Computed values

At the PBEsol level, Ir4Ni5 (space group I4/mmm, no. 139) (remark: without LO-TO splitting) shows a highest-frequency Γ mode without LO–TO splitting of 257 cm⁻¹.
At the LDA (VWN) level, a Pb dopant on an Al site (14-fold site) in PtNi2Al3 (space group P4/mmm, no. 123) (1 in 12) shows an average DOS within approximately ±0.4 eV of the Fermi level of 0.393 states/eV per atom.
According to r2SCAN+D3(BJ)-ATM, a Se dopant on a Cl site in PbFCl-type calcium hydride chloride (1 in 16) has a cell spin magnetic moment of 1 Bohr magnetons and a largest on-site spin moment of 0.564 Bohr magnetons.
According to PBEsol, a nanosheet of Sn3Se4 (space group R-3m, no. 166) (2 layers) (remark: doubtful) has an average DOS within approximately ±0.2 eV of the Fermi level of 0.487 states/eV per atom.
At the HSEsol level, the (100) facet of K5AuI4 (space group I4/mmm, no. 139) (9.8 Å film) shows an ionisation energy of 5.31 eV.
At the PBEsol level, In4N2PAs (space group P3m1, no. 156) shows an average DOS within approximately ±0.4 eV of the Fermi level of 0.107 states/eV per atom.
According to r2SCAN, the (110) surface of TiTaMo3 (space group Fmm2) (10.4 Å film) (remark: doubtful: the average over energy may be far from the value at the Fermi level itself, and can even change the other way) has an average DOS within approximately ±0.2 eV of the Fermi level of 0.942 states/eV per atom.
According to r2SCAN+rVV10, a neutral Ta-on-Co antisite (site 1 of 4) in TaNb2MoCo12 (space group I4mm) (32-atom cell) has an average DOS within approximately ±0.4 eV of the Fermi level of 0.796 states/eV per atom.
According to HSE06, Ta4Ir5 (space group I4/mmm, no. 139) has an average DOS within approximately ±0.4 eV of the Fermi level of 0.477 states/eV per atom.
According to PBEsol, a (001) thin film of LiInF3 (about 13 Å thick (on the ordered crystal's own axes), with Ga for the outermost In) has a mean nearest-neighbour distance of 1.901 angstrom, a thickness t measured between outermost atomic centres of 11.57 angstrom and a substituent–host nearest-neighbor distance in the film of 1.803 angstrom.
According to v2-sregTM, the (010) facet of Sr3ZnIn (space group Cmcm, no. 63) (10.8 Å film) has an average DOS within approximately ±0.2 eV of the Fermi level of 0.723 states/eV per atom.
At the r2SCAN+D4 level, a Cs dopant on a Sr site (site 2 of 2) in Sr3Bi2S4Te2 (space group R-3m, no. 166) (1 in 9) (remark: doubtful: the moment doesn't fit the electron count, so bands are partly filled on this k-mesh) shows a computed largest energy gap near the Fermi level of 1.075 eV and a computed E_LUMO − E_HOMO of 0.000 eV.
According to r2SCAN+D3(BJ), In7RuSb8 (space group P-4m2, no. 115) (far pair) (remark: doubtful) has a cell spin magnetic moment of 0.500 Bohr magnetons, a largest on-site spin moment of 0.134 Bohr magnetons and an E_int of the pair (< 0 for attraction) of -0.097 eV.
According to PET-MAD-S 1.6 (machine-learned potential), Ag5Cu (space group Amm2, no. 38) has a formation energy from the elements of 0.07 eV/atom.
At the r2SCAN+D3(BJ) level, Bi2Sb4Te9 (space group P3m1) shows a cell parameter a of 4.315 angstrom and a unit-cell parameter c of 31.14 angstrom.
According to PBEsol, a neutral N vacancy (site 1 of 3) in Ga6N5P (space group R3, no. 146) (24-atom cell, from the pure elements) (remark: doubtful) has a formation energy of 2.96 eV.